Si2N2O in Cmc21, B on Si's site next to P on Si's site, charge -1, spin 1/2, about C1 symmetry, nucleus: Si with 1 O at 1.63 Å and 3 N at 1.71 to 1.74 Å, 3.16 Å from the atom with the most spin | PBEsol on HSE06 geometries (remark: this charge is never the stable one; the isotropic part lacks core polarization) | isotropic ²⁹Si hyperfine coupling a -69.5 MHz | axial ²⁹Si hyperfine coupling b (A∥ = a + 2b) -3.63 MHz
baddeleyite (ZrO2), chromium replacing zirconium, charge -1, spin 3/2, about C1 symmetry, nucleus: O with 1 Cr at 1.93 Å and 2 Zr at 2.02 to 2.14 Å, 1.93 Å from the atom with the most spin | DFT-HSE06 | isotropic ¹⁷O hyperfine coupling a 3.33 MHz | axial ¹⁷O hyperfine coupling b (A∥ = a + 2b) 1.74 MHz | quadrupole coupling eQVzz/h of ¹⁷O -2.01 MHz | field-gradient asymmetry η 0.43 | net spin on the atom (in its Voronoi cell) 0.024 electrons | net s spin on the atom (in its PAW sphere) -0.001 electrons